Calculated properties

Rb₂SrCdAs₂ (P4̄m2, No. 115); DFT-r2SCAN; formation energy: -0.78 eV atom⁻¹
Sc₂GaZr₃N₆ (C2/m, No. 12); MACE-MPA-0 (machine-learned potential); formation energy: -1.49 eV atom⁻¹
TaPd₂P₂ (P3̄m1, No. 164); DFT-HSE06 (remark: doubtful: it includes the strain energy of another functional's geometry); formation energy: -0.59 eV atom⁻¹
TiCuAl₂ (Fm3̄m, No. 225); PET-OMat-S (machine-learned potential); formation energy: -0.14 eV atom⁻¹
CoRh2Ni (I-4m2); RPA@PBEsol (remark: doubtful: it includes the strain energy of another functional's geometry); formation energy: 0.05 eV atom⁻¹
ordered Cd₀.₅Zn₀.₅S (P6₃mc, No. 186); DFT-r2SCAN; formation energy: -0.85 eV atom⁻¹
Al₂C (P6₃/mmc, No. 194); RPA@r2SCAN; formation energy: -0.17 eV atom⁻¹
NaSe₃ (Imm2, No. 44); DFT-PBEsol; formation energy: -0.37 eV atom⁻¹
NaMgP (P4/nmm, No. 129); DFT-PBEsol; formation energy: -0.61 eV atom⁻¹
In2Al2As3Bi (R3m); r2SCAN+SOC (remark: doubtful: it includes the strain energy of another functional's geometry); formation energy: -0.33 eV atom⁻¹
Ti5Pt3 (Im-3m); DFT-HSE06 (remark: doubtful: it includes the strain energy of another functional's geometry); formation energy: -0.76 eV atom⁻¹
Na₃TiF₇ (R3m, No. 160); DFT-PBEsol; formation energy: -3.05 eV atom⁻¹
Cu3Al3Se4S2 (Cm); DFT-HSE06; formation energy: -0.74 eV atom⁻¹
V₂NSb (P6₃/mmc, No. 194); MS-PBEl; formation energy: -0.50 eV atom⁻¹
CoSi₂ (I4/mcm, No. 140); DFT-HSE06; formation energy: -0.17 eV atom⁻¹ [measured: CoSi2 (Fm-3m): formation enthalpy = -102.8 kJ/mol]
CaScNi₂Ga₂ (P3̄m1, No. 164); DFT-PBEsol; formation energy: -0.54 eV atom⁻¹